Simulation summary

1. Ag5Al2 (space group Immm): r2SCAN meta-GGA interband contribution to ε2 at 3 eV 5.6, interband contribution to ε2 at 5 eV 3.6
2. Sc2PTe (space group R-3m, no. 166): r2SCAN meta-GGA interband contribution to ε2 at 3 eV 9.2, interband contribution to ε2 at 5 eV 8.8
3. HoNi10Si2 (space group P4/nmm, no. 129): r2SCAN meta-GGA interband contribution to ε2 at 0.5 eV 91, interband contribution to ε2 at 0.75 eV 66, interband contribution to ε2 at 1 eV 46, interband contribution to ε2 at 1.25 eV 35, interband contribution to ε2 at 1.5 eV 29, interband contribution to ε2 at 2 eV 23
4. Ni4FeS4 (space group I-42m): r2SCAN meta-GGA interband contribution to ε2 at 3 eV 5.2, interband contribution to ε2 at 5 eV 3.7
5. InSnSb (space group Cm, no. 8): r2SCAN+rVV10 interband contribution to ε2 at 3 eV 10, interband contribution to ε2 at 5 eV 4.4
6. FePd3Cu2 (space group P4/mmm): r2SCAN meta-GGA interband contribution to ε2 at 3 eV 11, interband contribution to ε2 at 5 eV 5.3
7. Ti2Rh9Sn (space group P4/mmm): r2SCAN meta-GGA interband contribution to ε2 at 3 eV 26, interband contribution to ε2 at 5 eV 6.9
8. Hf2GaAs3 (space group P-4m2, no. 115): r2SCAN meta-GGA interband contribution to ε2 at 3 eV 17, interband contribution to ε2 at 5 eV 15
9. Y2Pt3CuGe4 (space group P-4m2, no. 115): r2SCAN meta-GGA interband contribution to ε2 at 3 eV 11, interband contribution to ε2 at 5 eV 7.9
10. CaAu2Ge2 (space group I4/mmm, no. 139): r2SCAN meta-GGA interband contribution to ε2 at 0.5 eV 23, interband contribution to ε2 at 0.75 eV 19, interband contribution to ε2 at 1 eV 15, interband contribution to ε2 at 1.25 eV 9.2, interband contribution to ε2 at 1.5 eV 7.9, interband contribution to ε2 at 2 eV 9.3
11. La5GeS4 (space group I4/m, no. 87): r2SCAN+rVV10 interband contribution to ε2 at 3 eV 4.7, interband contribution to ε2 at 5 eV 4.6
12. Ba2Au4Ga3Si (space group P-4m2): r2SCAN meta-GGA interband contribution to ε2 at 0.5 eV 62, interband contribution to ε2 at 0.75 eV 41, interband contribution to ε2 at 1 eV 42, interband contribution to ε2 at 1.25 eV 28, interband contribution to ε2 at 1.5 eV 26, interband contribution to ε2 at 2 eV 22
13. Mg2Pt3Al (space group Cmmm, no. 65): r2SCAN meta-GGA interband contribution to ε2 at 3 eV 11, interband contribution to ε2 at 5 eV 5.2
14. SrRhZn11 (space group C2/m): r2SCAN meta-GGA interband contribution to ε2 at 3 eV 13, interband contribution to ε2 at 5 eV 5.3
15. Pd7SnSb2As2 (space group I4/mmm, no. 139): r2SCAN meta-GGA interband contribution to ε2 at 0.5 eV 44, interband contribution to ε2 at 0.75 eV 44, interband contribution to ε2 at 1 eV 52, interband contribution to ε2 at 1.25 eV 48, interband contribution to ε2 at 1.5 eV 40, interband contribution to ε2 at 2 eV 23
16. Mg3Au2Bi (space group P4/mmm, no. 123): r2SCAN meta-GGA interband contribution to ε2 at 3 eV 5.5, interband contribution to ε2 at 5 eV 3.4
17. ThSc2 (space group R-3m, no. 166): r2SCAN meta-GGA interband contribution to ε2 at 3 eV 13, interband contribution to ε2 at 5 eV 4.7
18. HoRh2Ge2 (space group I4/mmm, no. 139): r2SCAN meta-GGA interband contribution to ε2 at 0.5 eV 47, interband contribution to ε2 at 0.75 eV 39, interband contribution to ε2 at 1 eV 31, interband contribution to ε2 at 1.25 eV 23, interband contribution to ε2 at 1.5 eV 20, interband contribution to ε2 at 2 eV 16
19. Ba2Pd2Si (space group Fdd2, no. 43): r2SCAN meta-GGA interband contribution to ε2 at 3 eV 8.5, interband contribution to ε2 at 5 eV 6.5
20. BaLa2NbN4 (space group Cmcm): r2SCAN meta-GGA interband contribution to ε2 at 0.5 eV 28, interband contribution to ε2 at 0.75 eV 7.0, interband contribution to ε2 at 1 eV 3.9, interband contribution to ε2 at 1.25 eV 4.0, interband contribution to ε2 at 1.5 eV 2.4, interband contribution to ε2 at 2 eV 0.69
21. TaV5 (space group P63/mmc): r2SCAN meta-GGA interband contribution to ε2 at 3 eV 20, interband contribution to ε2 at 5 eV 14
22. La2Au3Ga4Sn (space group P-4m2, no. 115): r2SCAN meta-GGA interband contribution to ε2 at 0.5 eV 61, interband contribution to ε2 at 0.75 eV 32, interband contribution to ε2 at 1 eV 24, interband contribution to ε2 at 1.25 eV 25, interband contribution to ε2 at 1.5 eV 23, interband contribution to ε2 at 2 eV 22
23. Ca2Cu2Sn (space group C2/c, no. 15): r2SCAN meta-GGA interband contribution to ε2 at 0.5 eV 48, interband contribution to ε2 at 0.75 eV 54, interband contribution to ε2 at 1 eV 47, interband contribution to ε2 at 1.25 eV 32, interband contribution to ε2 at 1.5 eV 25, interband contribution to ε2 at 2 eV 18
24. Ca2RhGa3 (space group R-3m): r2SCAN meta-GGA interband contribution to ε2 at 3 eV 11, interband contribution to ε2 at 5 eV 6.5
25. Ni5AlSi (space group P4/mmm, no. 123): r2SCAN meta-GGA interband contribution to ε2 at 0.5 eV 56, interband contribution to ε2 at 0.75 eV 37, interband contribution to ε2 at 1 eV 51, interband contribution to ε2 at 1.25 eV 49, interband contribution to ε2 at 1.5 eV 43, interband contribution to ε2 at 2 eV 19
26. YNbRu2 (space group Fm-3m, no. 225): r2SCAN meta-GGA interband contribution to ε2 at 0.5 eV 105, interband contribution to ε2 at 0.75 eV 59, interband contribution to ε2 at 1 eV 38, interband contribution to ε2 at 1.25 eV 38, interband contribution to ε2 at 1.5 eV 43, interband contribution to ε2 at 2 eV 23
27. ordered NiGe0.5Si0.5 (space group P21/m, no. 11): r2SCAN meta-GGA interband contribution to ε2 at 0.5 eV 23, interband contribution to ε2 at 0.75 eV 20, interband contribution to ε2 at 1 eV 15, interband contribution to ε2 at 1.25 eV 16, interband contribution to ε2 at 1.5 eV 19, interband contribution to ε2 at 2 eV 24
28. Sr2Sb2Te (space group I4/mmm, no. 139): r2SCAN+rVV10 interband contribution to ε2 at 0.5 eV 0.24, interband contribution to ε2 at 0.75 eV 8.0, interband contribution to ε2 at 1 eV 11, interband contribution to ε2 at 1.25 eV 3.6, interband contribution to ε2 at 1.5 eV 2.0, interband contribution to ε2 at 2 eV 1.3
29. skutterudite RhSb3: r2SCAN meta-GGA interband contribution to ε2 at 0.5 eV 3.2, interband contribution to ε2 at 0.75 eV 2.7, interband contribution to ε2 at 1 eV 2.9, interband contribution to ε2 at 1.25 eV 5.0, interband contribution to ε2 at 1.5 eV 10, interband contribution to ε2 at 2 eV 30
30. SrFeZnGa2 (space group P4/mmm, no. 123): r2SCAN meta-GGA interband contribution to ε2 at 3 eV 18, interband contribution to ε2 at 5 eV 5.9
31. Y2Zr (space group I4/mmm, no. 139): r2SCAN meta-GGA interband contribution to ε2 at 0.5 eV 76, interband contribution to ε2 at 0.75 eV 66, interband contribution to ε2 at 1 eV 39, interband contribution to ε2 at 1.25 eV 29, interband contribution to ε2 at 1.5 eV 23, interband contribution to ε2 at 2 eV 17
32. SrCu2Si (space group Cmcm, no. 63): r2SCAN meta-GGA interband contribution to ε2 at 3 eV 8.2, interband contribution to ε2 at 5 eV 5.8